Computed values

Q: What does r2SCAN give for Sr2Ir in Fm-3m, #225?
A: The average volume of strontium atoms by Bader partitioning is 22.4 Å^3 and the average volume of iridium atoms by Bader partitioning is 48.9 Å^3.

Task: estimate the r2SCAN result for Ti3Ru in Immm.
Answer: average volume of titanium atoms by Bader partitioning 12.8 Å^3 and average volume of ruthenium atoms by Bader partitioning 24.4 Å^3

Q: What does r2SCAN give for Sr4AuSn in C2/c, #15?
A: The average volume of strontium atoms by Bader partitioning is 28.1 Å^3, the average volume of gold atoms by Bader partitioning is 54.7 Å^3 and the average volume of tin atoms by Bader partitioning is 69.6 Å^3.

Task: estimate the r2SCAN result for Ba2AuSn in P21/m, #11.
Answer: average volume of barium atoms by Bader partitioning 32.2 Å^3, average volume of gold atoms by Bader partitioning 39.5 Å^3 and average volume of tin atoms by Bader partitioning 45.0 Å^3

Q: What does r2SCAN give for WMo2 in P-1, #2?
A: The average volume of tungsten atoms by Bader partitioning is 16.6 Å^3 and the average volume of molybdenum atoms by Bader partitioning is 15.3 Å^3.

Q: What does r2SCAN give for CaSi23 in Pm-3n, #223?
A: The average volume of calcium atoms by Bader partitioning is 13.9 Å^3 and the average volume of silicon atoms by Bader partitioning is 21.7 Å^3.

Task: estimate the r2SCAN+rVV10 result for La4CoPdI2 in P2/m, #10.
Answer: average volume of lanthanum atoms by Bader partitioning 25.9 Å^3, average volume of cobalt atoms by Bader partitioning 26.9 Å^3, average volume of palladium atoms by Bader partitioning 32.9 Å^3 and average volume of iodine atoms by Bader partitioning 43.7 Å^3

Q: What does r2SCAN give for ScCu6Ga4 in P-6m2, #187?
A: The average volume of scandium atoms by Bader partitioning is 12.5 Å^3, the average volume of copper atoms by Bader partitioning is 13.8 Å^3 and the average volume of gallium atoms by Bader partitioning is 15.2 Å^3.

Task: estimate the r2SCAN result for YRuSb in Pnma, #62.
Answer: average volume of yttrium atoms by Bader partitioning 15.6 Å^3, average volume of ruthenium atoms by Bader partitioning 22.4 Å^3 and average volume of antimony atoms by Bader partitioning 25.3 Å^3

Q: What does r2SCAN+rVV10 give for Rb2BiPuSe4 in P2/m?
A: The average volume of rubidium atoms by Bader partitioning is 28.6 Å^3, the average volume of bismuth atoms by Bader partitioning is 24.3 Å^3, the average volume of plutonium atoms by Bader partitioning is 22.0 Å^3 and the average volume of selenium atoms by Bader partitioning is 37.6 Å^3.

Task: estimate the r2SCAN result for Ti5SbP2 in I4/mcm, #140.
Answer: average volume of titanium atoms by Bader partitioning 11.7 Å^3, average volume of antimony atoms by Bader partitioning 28.8 Å^3 and average volume of phosphorus atoms by Bader partitioning 19.4 Å^3

Q: What does r2SCAN+rVV10 give for K3TlCe2S6 in C2/m, #12?
A: The average volume of potassium atoms by Bader partitioning is 21.5 Å^3, the average volume of thallium atoms by Bader partitioning is 29.9 Å^3, the average volume of cerium atoms by Bader partitioning is 19.0 Å^3 and the average volume of sulfur atoms by Bader partitioning is 33.4 Å^3.

Q: What does r2SCAN give for Y2FeIr3P4 in P-4m2, #115?
A: The average volume of yttrium atoms by Bader partitioning is 14.3 Å^3, the average volume of iron atoms by Bader partitioning is 12.3 Å^3, the average volume of iridium atoms by Bader partitioning is 19.4 Å^3 and the average volume of phosphorus atoms by Bader partitioning is 15.1 Å^3.

Q: What does r2SCAN give for MnPt6In in P4/mmm, #123?
A: The average volume of manganese atoms by Bader partitioning is 9.6 Å^3, the average volume of platinum atoms by Bader partitioning is 17.0 Å^3 and the average volume of indium atoms by Bader partitioning is 12.7 Å^3.

Task: estimate the r2SCAN+rVV10 result for YZnTe2 in Amm2, #38.
Answer: average volume of yttrium atoms by Bader partitioning 16.2 Å^3, average volume of zinc atoms by Bader partitioning 17.2 Å^3 and average volume of tellurium atoms by Bader partitioning 35.4 Å^3

Q: What does r2SCAN+rVV10 give for silicon phosphide in C2/m, #12?
A: The average volume of silicon atoms by Bader partitioning is 11.4 Å^3 and the average volume of phosphorus atoms by Bader partitioning is 30.0 Å^3.

Q: What does r2SCAN+rVV10 give for Ba(OH)2·H2O in Pmc21?
A: The average volume of barium atoms by Bader partitioning is 23.7 Å^3, the average volume of oxygen atoms by Bader partitioning is 16.1 Å^3 and the average volume of hydrogen atoms by Bader partitioning is 1.9 Å^3.

Q: What does r2SCAN+rVV10 give for stannous sulfate in P-1, #2?
A: The average volume of tin atoms by Bader partitioning is 21.3 Å^3, the average volume of sulfur atoms by Bader partitioning is 3.5 Å^3 and the average volume of oxygen atoms by Bader partitioning is 14.8 Å^3.

Task: estimate the r2SCAN result for PrRhIn in P-62m.
Answer: average volume of praseodymium atoms by Bader partitioning 20.8 Å^3, average volume of rhodium atoms by Bader partitioning 24.9 Å^3 and average volume of indium atoms by Bader partitioning 22.5 Å^3

Task: estimate the r2SCAN+rVV10 result for C21H15N3O in P-1.
Answer: average volume of carbon atoms by Bader partitioning 10.0 Å^3, average volume of hydrogen atoms by Bader partitioning 6.4 Å^3, average volume of oxygen atoms by Bader partitioning 14.4 Å^3 and average volume of nitrogen atoms by Bader partitioning 14.9 Å^3

Task: estimate the r2SCAN result for Hf3Mn2Rh in P4/mmm.
Answer: average volume of hafnium atoms by Bader partitioning 13.9 Å^3, average volume of manganese atoms by Bader partitioning 17.1 Å^3 and average volume of rhodium atoms by Bader partitioning 20.7 Å^3

Task: estimate the r2SCAN+U result for La3Ga2CrO9 in P-3m1, #164.
Answer: average volume of lanthanum atoms by Bader partitioning 17.6 Å^3, average volume of gallium atoms by Bader partitioning 6.2 Å^3, average volume of chromium atoms by Bader partitioning 7.0 Å^3 and average volume of oxygen atoms by Bader partitioning 11.4 Å^3

Q: What does r2SCAN+U give for Cu3TiO4 in C2/m, #12?
A: The average volume of copper atoms by Bader partitioning is 13.6 Å^3, the average volume of titanium atoms by Bader partitioning is 6.8 Å^3 and the average volume of oxygen atoms by Bader partitioning is 11.9 Å^3.

Q: What does r2SCAN give for Sc3In2Al in P4/mmm?
A: The average volume of scandium atoms by Bader partitioning is 13.5 Å^3, the average volume of indium atoms by Bader partitioning is 30.0 Å^3 and the average volume of aluminum atoms by Bader partitioning is 27.4 Å^3.